Simulation summary

an unsupported (101) nanosheet comprising 6 cationic layers of orthorhombic Pca21-Hf$_{0.5}$Zr$_{0.5}$O$_{2}$ (P ∥ c, alternating Hf/Zr planes, 3 H$_{2}$O(ads) per face and 1 H⁺ moved (P+ face → P− face) per 37 Å²) was studied in PBEsol on r²SCAN+rVV10 geometries (remark: not checked against measurements; the bare film is only metastable), where its energy change from the bare film (per cell, taking up H2O, negative if favorable) equals -9.060 eV. Within r²SCAN+rVV10, an unsupported (101) nanosheet comprising 12 cationic layers of orthorhombic Pca21-HfO$_{2}$ (polarized along c, with F⁻ adsorbates on the positive surface and fluorine substituted for oxygen on the negative, each at a coverage of 1 per 36 Å²) (remark: not checked against measurements; the bare film is only metastable) is found to have an energy change from the bare film (per pair of charges put on the faces, taking up HF and giving off H2O, negative if favorable) of -5.193 eV and a change in ionisation energy from the bare film (from the bulk band edge, mean of both faces) of 0.54 eV. an unsupported (011) nanosheet comprising 8 cationic layers of orthorhombic Pca21-ZrO$_{2}$ (polar c axis, 3 O adsorbed as peroxide per 38 Å² cell on each surface) was studied in LDA on r²SCAN+rVV10 geometries (remark: not checked against measurements; includes the effect of the field from its faces' net charge; the bare film is only metastable), where its energy change from the bare film (per O added as a peroxide, taking up O2, negative if favorable) equals -0.001 eV.